bare Mo(110), band of the antisymmetric C-H stretch of CH3 bonded to N (2 modes per cell) at the reacting site before the step NMe2* + H* → HNMe2 (earlier: HNMe2 dissociates at a bond to H), 1.1 nm² cell by r2SCAN+rVV10 (remark: such values missed their lab check in r2SCAN+rVV10) → ω_harm (lowest mode of the band) 3024 cm^-1, maximum harmonic wavenumber among the band's modes 3029 cm^-1
a-InGaZnO4 (6.9 OH/nm²), band of the rock of CH3 bonded to Al (the lower in wavenumber of 2 such; 2 modes per cell) at the reacting site before the step O-H* + O-AlMe2* → (O)2AlMe* + CH4 (earlier: AlMe3 monomer binds at O-H and loses Me as CH4), 1.2 nm² per periodic cell by r2SCAN+rVV10 (remark: such values missed their lab check in r2SCAN+rVV10; one small patch, and a learned potential made the glass; noisy force constants) → ω_harm (lowest mode of the band) 579 cm^-1, maximum harmonic wavenumber among the band's modes 608 cm^-1, vibrational wavenumber (harmonic, probing field normal to the surface) 607 cm^-1, harmonic frequency for in-plane polarization 598 cm^-1
β-Si3N4(0001) with 6.0 OH/nm² and 6.0 NH/nm², band of the antisymmetric C-H stretch of CH3 bonded to Si (6 modes per cell) at the reacting site after the step O-H* + SiMe3(NMe2) → O-SiMe3* + HNMe2, 1.5 nm² per periodic cell by r2SCAN+rVV10 (remark: such values missed their lab check in r2SCAN+rVV10; the product may have lower forms) → ω_harm (lowest mode of the band) 3081 cm^-1, maximum harmonic wavenumber among the band's modes 3101 cm^-1
alpha-cristobalite SiO2 (101) surface carrying 4.9 × 10¹⁴ single silanols/cm², band of the rock of CH3 bonded to C (mixed with the twist of CH2 bonded to C and Zn; 2 modes per cell) at the reacting site after the step Hf-O-H* + ZnEt2 → Hf-O-ZnEt* + C2H6 (earlier: HfCl4 binds at O-H and loses Cl as HCl, then H2O replaces the grafted group's Cl with OH, releasing HCl (three times)), 1.6 nm² per periodic cell by r2SCAN+rVV10 (remark: such values missed their lab check in r2SCAN+rVV10; the product may have lower forms) → ω_harm (lowest mode of the band) 941 cm^-1, maximum harmonic wavenumber among the band's modes 962 cm^-1
hydroxylated α-Al2O3(0001) surface with 15.3 bridging OH groups per nm², band of the O-H stretch of hydrogen-bonded OH bonded to two Al (the lower in wavenumber of 2 such; 3 modes per cell) at the reacting site before the step O-SiMe3* + ZnEt2 → O-ZnEt* + SiMe3Et (earlier: SiMe3(NMe2) binds at O-H and loses NMe2 as HNMe2), 1.4 nm² per periodic cell by r2SCAN+rVV10 (remark: such values missed their lab check in r2SCAN+rVV10) → ω_harm (lowest mode of the band) 3588 cm^-1, maximum harmonic wavenumber among the band's modes 3596 cm^-1